Calculated properties

gas-phase ligand exchange VOCl3 + Al(N(CH3)2)3 → VO(N(CH3)2)Cl2 + Al(N(CH3)2)2Cl | ωB97X-D3(BJ) | d(V-Cl) for the reacting bond of reactant 1 2.12 Å | V-Cl Mayer BO (reacting bond, reactant 1) 1.12 | Hirshfeld charge of V in the first reactant 0.45 e | Al–N bond length (reacting bond, second reactant) 1.78 Å | second-reactant Mayer bond order for the Al–N bond that undergoes reaction 1.11 | Hirshfeld charge on Al in the second reactant 0.58 e